Computed values

reduced-density amorphous InGaZnO₄ (ρ = 5.24 g cm⁻³), Ga atom (bonded to 4 O; 3.43 Å from the defect) at interstitial H (charge +1; as a hydroxyl; nearest metals Zn at 2.5 Å, In at 2.7 Å, Ga at 3.2 Å, Ga at 3.4 Å and Zn at 3.5 Å) by r2SCAN (remark: not checked against measurements; a learned potential made the glass; without the cell's charged background, about 0.2 eV higher per unit of positive charge; with the core hole its sign may differ) => initial-state Ga 1s core-level shift (CLS) from the mean Ga binding energy in the defect-free film 0.08 eV, initial-state gallium 1s core-electron binding energy minus that of the same atom without the defect -0.08 eV